DFT results

According to r²SCAN, Ru(Se2O5)(SeO4) (Cc) has a DOS effective mass md* of the conduction band of 8.8 m_e, a conduction band effective density of states Nc at 300 K of 6.6e+20 cm^-3, a separation between the lowest conduction band and the next one of the same spin of 0.32 eV, a hole mass of 4.5 m_e, a m*_DOS,h of 3.9 m_e and a VB effective density of states at 300 K of 1.9e+20 cm^-3.
At the r²SCAN+rVV10 level, C₁₅H₁₄BrN₂O₃V (No. 7) shows a DOS effective mass md* of the conduction band of 14 m_e, a conduction band effective density of states Nc at 300 K of 1.4e+21 cm^-3, a CB1–CB2 separation of 0.00 eV, a hole mass of 7.8 m_e, a m*_DOS,h of 13 m_e and a VB effective density of states at 300 K of 1.1e+21 cm^-3.
At the r²SCAN level, RbNa3(NO3)4 (R32) shows a DOS effective mass md* of the conduction band of 2.8 m_e, a conduction band effective density of states Nc at 300 K of 1.2e+20 cm^-3, a CB1–CB2 separation of 0.34 eV, a m*_DOS,h of 29 m_e, a VB effective density of states at 300 K of 3.9e+21 cm^-3 and a valence-band separation Ev1 − Ev2 of 0.29 eV.
At the r²SCAN+U level, Ni₂TmSbO₆ (No. 146) shows a DOS effective mass md* of the conduction band of 0.33 m_e, a conduction band effective density of states Nc at 300 K of 4.8e+18 cm^-3, a separation between the lowest conduction band and the next one of the same spin of 0.74 eV, an absolute energy difference between the majority- and minority-spin conduction band edges of 0.02 eV, a hole mass of 6.8 m_e and a m*_DOS,h of 14 m_e.
At the r²SCAN+U level, Fr2KMoF6 (Fm-3m) shows a DOS effective mass md* of the conduction band of 0.26 m_e, a conduction band effective density of states Nc at 300 K of 3.3e+18 cm^-3, a separation between the lowest conduction band and the next one of the same spin of 1.03 eV, an absolute energy difference between the majority- and minority-spin conduction band edges of 0.17 eV, a hole mass of 35 m_e and a m*_DOS,h of 30 m_e.
At the r²SCAN level, Sn₂CaSrO₆ (No. 26) shows a DOS effective mass md* of the conduction band of 0.40 m_e, a conduction band effective density of states Nc at 300 K of 6.3e+18 cm^-3, a CB1–CB2 separation of 2.56 eV, a hole mass of 2.7 m_e, a m*_DOS,h of 4.2 m_e and a VB effective density of states at 300 K of 2.2e+20 cm^-3.
According to r²SCAN+rVV10, SrLiCsBr₄ (No. 11) has a DOS effective mass md* of the conduction band of 0.37 m_e, a conduction band effective density of states Nc at 300 K of 5.7e+18 cm^-3, a CB1–CB2 separation of 0.92 eV, a hole mass of 1.4 m_e, a m*_DOS,h of 2.9 m_e and a VB effective density of states at 300 K of 1.2e+20 cm^-3.
At the r²SCAN+rVV10 level, PdIBr (No. 14) shows a DOS effective mass md* of the conduction band of 2.9 m_e, a conduction band effective density of states Nc at 300 K of 1.2e+20 cm^-3, a CB1–CB2 separation of 0.00 eV, a hole mass of 0.91 m_e, a m*_DOS,h of 1.4 m_e and a VB effective density of states at 300 K of 4.2e+19 cm^-3.
At the r²SCAN level, CdCu₂Cl₄ (No. 111) shows a DOS effective mass md* of the conduction band of 0.36 m_e, a conduction band effective density of states Nc at 300 K of 5.5e+18 cm^-3, a CB1–CB2 separation of 2.81 eV, a hole mass of 3.8 m_e, a m*_DOS,h of 6.4 m_e and a VB effective density of states at 300 K of 4.1e+20 cm^-3.
According to r²SCAN, Rb₃SiF₇ (No. 127) has a DOS effective mass md* of the conduction band of 0.50 m_e, a conduction band effective density of states Nc at 300 K of 8.9e+18 cm^-3, a CB1–CB2 separation of 1.96 eV, a hole mass of 4.7 m_e, a m*_DOS,h of 20 m_e and a VB effective density of states at 300 K of 2.2e+21 cm^-3.
According to r²SCAN+rVV10, Bi₂NdRb₃Se₆ (No. 12) has a DOS effective mass md* of the conduction band of 0.85 m_e, a conduction band effective density of states Nc at 300 K of 2e+19 cm^-3, a CB1–CB2 separation of 0.78 eV, a hole mass of 1.1 m_e, a m*_DOS,h of 4.6 m_e and a VB effective density of states at 300 K of 2.5e+20 cm^-3.
According to r²SCAN, Cu₂OF₂ (No. 70) has a DOS effective mass md* of the conduction band of 12 m_e, a conduction band effective density of states Nc at 300 K of 9.8e+20 cm^-3, a separation between the lowest conduction band and the next one of the same spin of 0.06 eV, a hole mass of 3.5 m_e, a m*_DOS,h of 5.9 m_e and a VB effective density of states at 300 K of 3.6e+20 cm^-3.
According to r²SCAN, tetragonal Tb₂Ge₂O₇ has a DOS effective mass md* of the conduction band of 0.45 m_e, a conduction band effective density of states Nc at 300 K of 7.6e+18 cm^-3, a CB1–CB2 separation of 1.08 eV, a hole mass of 11 m_e, a m*_DOS,h of 18 m_e and a VB effective density of states at 300 K of 1.9e+21 cm^-3.
According to r²SCAN, ZnCs₂SiO₄ (No. 36) has a DOS effective mass md* of the conduction band of 0.40 m_e, a conduction band effective density of states Nc at 300 K of 6.4e+18 cm^-3, a CB1–CB2 separation of 1.79 eV, a hole mass of 9.4 m_e, a m*_DOS,h of 7.0 m_e and a VB effective density of states at 300 K of 4.6e+20 cm^-3.
At the r²SCAN level, CuCeRb₂F₈ (No. 2) shows a DOS effective mass md* of the conduction band of 16 m_e, a conduction band effective density of states Nc at 300 K of 1.7e+21 cm^-3, a separation between the lowest conduction band and the next one of the same spin of 0.04 eV, an absolute energy difference between the majority- and minority-spin conduction band edges of 0.02 eV, a hole mass of 21 m_e and a m*_DOS,h of 10 m_e.
According to r²SCAN+U, Ra2CeTaO6 (C2/m) has a DOS effective mass md* of the conduction band of 1.3 m_e, a conduction band effective density of states Nc at 300 K of 3.8e+19 cm^-3, a separation between the lowest conduction band and the next one of the same spin of 0.01 eV, an absolute energy difference between the majority- and minority-spin conduction band edges of 0.09 eV, a m*_DOS,h of 33 m_e and a VB effective density of states at 300 K of 4.8e+21 cm^-3.
At the r²SCAN level, PaTlF₆ (No. 166) shows a DOS effective mass md* of the conduction band of 37 m_e, a conduction band effective density of states Nc at 300 K of 5.7e+21 cm^-3, a CB1–CB2 separation of 0.53 eV, a hole mass of 0.98 m_e, a m*_DOS,h of 1.0 m_e and a VB effective density of states at 300 K of 2.5e+19 cm^-3.
At the r²SCAN+rVV10 level, PuSrLiSe₃ (No. 11) shows a DOS effective mass md* of the conduction band of 12 m_e, a conduction band effective density of states Nc at 300 K of 9.8e+20 cm^-3, a separation between the lowest conduction band and the next one of the same spin of 0.00 eV, an absolute energy difference between the majority- and minority-spin conduction band edges of 0.63 eV, a hole mass of 0.60 m_e and a m*_DOS,h of 0.91 m_e.
At the r²SCAN+rVV10 level, C₆H₆ClO₂PSn (No. 2) shows a DOS effective mass md* of the conduction band of 3.6 m_e, a conduction band effective density of states Nc at 300 K of 1.7e+20 cm^-3, a CB1–CB2 separation of 0.18 eV, a hole mass of 8.5 m_e, a m*_DOS,h of 6.4 m_e and a VB effective density of states at 300 K of 4.1e+20 cm^-3.
At the r²SCAN level, ReLaNa₂N₄ (No. 31) shows a DOS effective mass md* of the conduction band of 7.7 m_e, a conduction band effective density of states Nc at 300 K of 5.3e+20 cm^-3, a CB1–CB2 separation of 0.00 eV, a hole mass of 3.3 m_e, a m*_DOS,h of 6.2 m_e and a VB effective density of states at 300 K of 3.8e+20 cm^-3.
According to r²SCAN+rVV10, KCrP2SeS6 (C2) has a DOS effective mass md* of the conduction band of 7.4 m_e, a conduction band effective density of states Nc at 300 K of 5e+20 cm^-3, a separation between the lowest conduction band and the next one of the same spin of 0.05 eV, a hole mass of 4.0 m_e, a m*_DOS,h of 7.5 m_e and a VB effective density of states at 300 K of 5.1e+20 cm^-3.
At the r²SCAN level, YSe2 (P21/c) shows a DOS effective mass md* of the conduction band of 0.42 m_e, a conduction band effective density of states Nc at 300 K of 6.7e+18 cm^-3, a CB1–CB2 separation of 0.62 eV, a hole mass of 0.16 m_e, a m*_DOS,h of 1.9 m_e and a VB effective density of states at 300 K of 6.6e+19 cm^-3.
According to r²SCAN+rVV10, Rb5SbO4Cl2 (Amm2) has a DOS effective mass md* of the conduction band of 0.54 m_e, a conduction band effective density of states Nc at 300 K of 1e+19 cm^-3, a CB1–CB2 separation of 2.07 eV, a hole mass of 4.9 m_e, a m*_DOS,h of 13 m_e and a VB effective density of states at 300 K of 1.2e+21 cm^-3.
According to r²SCAN+U+rVV10, CoAl2Cl8 (C2/c) has a DOS effective mass md* of the conduction band of 22 m_e, a conduction band effective density of states Nc at 300 K of 2.6e+21 cm^-3, a separation between the lowest conduction band and the next one of the same spin of 0.64 eV, a hole mass of 6.2 m_e, a m*_DOS,h of 6.0 m_e and a VB effective density of states at 300 K of 3.7e+20 cm^-3.